Simulation summary

In2Se3 (Imm2) by r²SCAN+rVV10 -> D_calc 5.33 g/cm3, atomization energy per atom 3.34 eV atom⁻¹ [observed: In2Se3 (phase not stated): density = 5.67 g/cm³ (300 K), cohesive energy = 3.05 eV per atom (heats of formation)]